Computed values

## F on O's site in amorphous In-Ga-Zn oxide (In:Ga:Zn = 1:3:2), mean over sites
DFT-r2SCAN results
remark: a learned potential made the glass; not checked against measurements
Fermi level, counted upwards from the conduction band minimum, at which the ion takes two electrons and parts into a neutral O vacancy and a distant ion (charge +1): 0.46 eV

## F on O's site in amorphous Ga-Zn oxide (Ga:Zn = 2:1), mean over sites
DD-PBE0 results
remark: a learned potential made the glass; not checked against measurements
Fermi level, counted upwards from the conduction band minimum, at which the ion takes two electrons and parts into a neutral O vacancy and a distant ion (charge +1): -0.40 eV

## F on O's site in amorphous In-Ga oxide (In:Ga = 3:1), at an O site originally bonded to Ga at 1.91 Å, In at 2.20 Å, In at 2.21 Å, In at 2.33 Å
HSE06 (relaxed in HSE06) results
remark: a learned potential made the glass; not checked against measurements; one site in one model; includes a lasting rearrangement of the glass
Fermi level, counted upwards from the conduction band minimum, at which the ion takes two electrons and parts into a neutral O vacancy and a distant ion (charge +1): 0.95 eV

## fluorine incorporated in place of oxygen in a low-density amorphous InGaZnO4 network (mass density 5.53 g/cm³), where the host O had bonds of 1.86 Å to Ga, 1.96 Å to Zn and 2.11 Å to In
DFT-r2SCAN results
remark: a learned potential made the glass; not checked against measurements; one site in one model
Fermi level, counted upwards from the conduction band minimum, at which the ion takes two electrons and parts into a neutral O vacancy and a distant ion (charge +1): 0.53 eV